[DFT (LDA)] lithium vanadium nitride (Li7VN4) (P42/nmc), neutral vanadium vacancy (Vac_V), 48-atom cell, chemical potentials of the pure elements (remark: doubtful: it includes the strain energy of another functional's geometry): E_f = 13.00 eV
[optPBE-vdW] intermetallic Mo3Ni (Pm-3n): density of states N(E) averaged over approximately E_F ± 0.4 eV = 1.087 states/eV per atom
[optPBE-vdW] Ta4Nb2C3 (P31m): density of states N(E) averaged over approximately E_F ± 0.4 eV = 0.330 states/eV per atom
[DFT-r2SCAN] IrCu7 (Pmmm): density of states N(E) averaged over approximately E_F ± 0.4 eV = 0.450 states/eV per atom
[DFT-r2SCAN] copper tin telluride (Cu2SnTe3) (Imm2): density of states N(E) averaged over approximately E_F ± 0.2 eV = 0.092 states/eV per atom
[DFT-r2SCAN] magnesium aluminum selenide (MgAl2Se4) (I-42m), phosphorus dopant on a selenium site (PSe), on 1 of 20 sublattice sites: total magnetization of the cell = 1 μ_B, max. atomic spin moment m_s = 0.462 μ_B
[DFT-HSE06] high-temperature BaGeO3, (100) surface, 6.8 Å slab: VBM depth below vacuum = 6.41 eV
[DFT-HSE06] Ni3Al (P63/mmc), neutral Ni vacancy, 24-atom cell, Ni-rich (remark: doubtful: it includes the strain energy of another functional's geometry): E_f = 1.39 eV